{"formula": "monoclinic ZrO₂", "case": "La(Zr), overall spin moment 2 μB when the defect charge is +1, 1 μB when it is 0", "xc": "HSE06 hybrid DFT", "remark": "the same atoms are lower as another defect; the host also self-traps holes; such energies were too low in their lab check", "vertical valence-band-to-defect transition energy, initial charge +1 [eV]": 1.89}
{"formula": "monoclinic HfO₂", "sg": "P2₁/c", "case": "v(O)–v(O) complex, 4-fold Hf-coordinated O site (mean distance 2.20 Å) and 4-fold Hf-coordinated O site (mean distance 2.20 Å), total magnetic moment 0 μB for q = -2 and 1 μB for q = -3", "xc": "HISS", "remark": "the spin is unsure; a lower electronic state was found; such values missed their lab check", "vertical defect-to-conduction-band transition energy, initial charge -3 [eV]": 0.81}